Simulation summary

crystal & case & theory & remark & result \\
\hline
amorphous SiO2 with 4.1 OH per nm² & N atom (in a molecule with no bond to the surface; bonded to 3 C; accepting an H bond from O) of intact adsorbed NMe3, coverage 0.69 per nm² & HSE06 ΔSCF on r2SCAN+rVV10 geometries & its lab check passed, but had no case like this; one small patch, and a learned potential made the glass; the surface is metastable, as it has a lower form; at best metastable, as a reacted form is lower & N 1s binding energy (referenced to the vacuum level of the adsorbate-free surface, calibrated to one measured line) 405.96 eV \\
β-Si3N4(0001) with 6.0 NH2 and 6.0 NH per nm² & surface N atom (bonded to H and Si, and to Si of the adsorbate; donating an H bond to N; level with the adsorbate-free surface's top heavy atom) beside the adsorbed product of the step N-SiCl3* + NH3 → N-SiCl2(NH2)* + HCl (earlier: SiCl4 binds at N-H and loses Cl as HCl), coverage 0.67 per nm² & HSE06 ΔSCF on r2SCAN+rVV10 geometries & its lab check passed, but had no case like this; the product may have lower forms & N 1s binding energy (referenced to the vacuum level of the adsorbate-free surface, calibrated to one measured line) 401.50 eV; ΔE$_{B}$(N 1s) relative to the substrate line 1.06 eV \\
clean AlN(10$\bar{1}$0) & surface N atom (bonded to 4 Al; 0.1 Å below the adsorbate-free surface's top heavy atom; one of 2 alike) beside reacted WF6 (split into F4W (on Al and N) and 2 × F (on Al)), coverage 1.08 per nm² & r2SCAN ΔSCF on r2SCAN+rVV10 geometries & its lab check passed, but had no case like this; other products may be lower & N 1s binding energy (referenced to the vacuum level of the adsorbate-free surface, calibrated to one measured line) 400.93 eV; ΔE$_{B}$(N 1s) relative to the substrate line -0.18 eV; N 1s CLS in the initial-state approximation, relative to the substrate peak -0.46 eV; final-state contribution to the N 1s core-level shift relative to the substrate peak 0.28 eV \\
clean Mo(110) surface & N atom (in C8H24N4Ta; bonded to 2 C and Ta) of the adsorbed product of the step Ta(NMe2)5 → Ta(NMe2)4* + NMe2*, coverage 0.89 per nm² & PBEsol ΔSCF on r2SCAN+rVV10 geometries & its lab check passed, but had no case like this; the product may have lower forms; the hole is probably overscreened in this small cell; a charge-transfer final state, so the main line may lie higher & N 1s core-level binding energy relative to E$_{F}$ (calibrated against one experimental peak) 398.74 eV \\
clean ZrN(100) & - & RPBE ΔSCF on r2SCAN+rVV10 geometries & its lab check passed, but had no case like this & bulk N 1s core-level BE (interior component, zero at the Fermi level, one-line calibration to experiment) 397.29 eV \\
amorphous InGaZnO$_{4}$ surface with OH at an areal density of 6.9 nm⁻² & N atom (in C6H17N2OZr; bonded to 2 C and Zr) of the adsorbed product of the step O-Zr(NEtMe)3* + H2O → O-Zr(NEtMe)2(OH)* + HNEtMe (earlier: Zr(NEtMe)4 binds at O-H and loses NEtMe as HNEtMe), coverage 0.86 per nm² & HSE06 ΔSCF on r2SCAN+rVV10 geometries & its lab check passed, but had no case like this; one small patch, and a learned potential made the glass; the surface is metastable, as it has a lower form; the product may have lower forms & N 1s binding energy (referenced to the vacuum level of the adsorbate-free surface, calibrated to one measured line) 402.66 eV \\
α-Al$_{2}$O$_{3}$ (0001) (hydroxylated, bridging OH: 15.3 nm⁻²) & N atom (in C8H24N4Ta; bonded to 2 C and Ta; accepting an H bond from O; one of 4 alike) of the adsorbed product of the step O-H* + Ta(NMe2)5 → O-Ta(NMe2)4* + HNMe2, coverage 0.73 per nm² & HSE06 ΔSCF on r2SCAN+rVV10 geometries & its lab check passed, but had no case like this; the product may have lower forms & N 1s binding energy (referenced to the vacuum level of the adsorbate-free surface, calibrated to one measured line) 401.79 eV \\
clean TiN(100) & N atom (bonded to 2 C and Ta, and to Ti of the surface; one of 3 alike) of intact adsorbed Ta(NMe2)5, coverage 0.86 per nm² & RPBE ΔSCF on r2SCAN+rVV10 geometries & its lab check passed, but had no case like this & N 1s core-level binding energy relative to E$_{F}$ (calibrated against one experimental peak) 398.86 eV; ΔE$_{B}$(N 1s) relative to the substrate line 1.64 eV \\
Ru(0001) surface with a 1/4 ML p(2×2) oxygen adlayer in hcp hollow sites & N atom (bonded to 3 C, and to Ru of the surface; one of 2 alike) of intact adsorbed 1,3-dimethylimidazol-2-ylidene, coverage 0.99 per nm² & RPBE ΔSCF on r2SCAN+rVV10 geometries & its lab check passed, but had no case like this; a bond of the surface opens & N 1s core-level binding energy relative to E$_{F}$ (calibrated against one experimental peak) 400.52 eV \\
hydroxylated (001) surface of anatase TiO$_{2}$ with 4.7 terminal OH groups per nm² & N atom (in C11H24HfN3; bonded to H, 2 C and Hf) of reacted HfCp(NMe2)3 (turned into C11H24HfN3 (with H from the slab, on O)), coverage 0.78 per nm² & PBEsol ΔSCF on r2SCAN+rVV10 geometries & its lab check passed, but had no case like this; the real surface's full reconstruction is left out; other products may be lower & N 1s binding energy (referenced to the vacuum level of the adsorbate-free surface, calibrated to one measured line) 405.10 eV \\
bare Si(100) slab with p(2×2) dimer buckling & N atom (in C9H17HfN2; bonded to 2 C and Hf, and to Si of the surface) of the adsorbed product of the step HfCp(NMe2)3 → Hf(C5H5)(NMe2)2* + NMe2*, coverage 0.85 per nm² & HSE06 ΔSCF on r2SCAN+rVV10 geometries & its lab check passed, but had no case like this; the product may have lower forms & N 1s binding energy (referenced to the vacuum level of the adsorbate-free surface, calibrated to one measured line) 404.51 eV \\
amorphous HfO$_{2}$ surface with OH at an areal density of 6.7 nm⁻² & N atom (in C11H24HfN3; bonded to 2 C and Hf; one of 2 alike) of reacted HfCp(NMe2)3 (split into C9H17HfN2 (on O) and C2H7N (with H from the slab, with no bond to the surface)), coverage 0.84 per nm² & PBEsol ΔSCF on r2SCAN+rVV10 geometries & its lab check passed, but had no case like this; one small patch, and a learned potential made the glass; other products may be lower & N 1s binding energy (referenced to the vacuum level of the adsorbate-free surface, calibrated to one measured line) 401.51 eV \\
bare GaN(10-10) & surface N atom (bonded to H and 3 Ga; level with the adsorbate-free surface's top heavy atom) beside reacted H2S (split into SH (on Ga) and H (on N)), coverage 1.01 per nm² & r2SCAN ΔSCF on r2SCAN+rVV10 geometries & its lab check passed, but had no case like this; other products may be lower & N 1s binding energy (referenced to the vacuum level of the adsorbate-free surface, calibrated to one measured line) 402.73 eV; ΔE$_{B}$(N 1s) relative to the substrate line 0.94 eV; N 1s CLS in the initial-state approximation, relative to the substrate peak 0.23 eV; final-state contribution to the N 1s core-level shift relative to the substrate peak 0.71 eV \\
clean Ir(111) surface & N atom (in N2; bonded to N) of reacted N2O (split into N2 (on Ir) and O (on Ir)), coverage 0.98 per nm² & PBEsol ΔSCF on r2SCAN+rVV10 geometries & other products may be lower & N 1s core-level binding energy relative to E$_{F}$ (calibrated against one experimental peak) 398.93 eV \\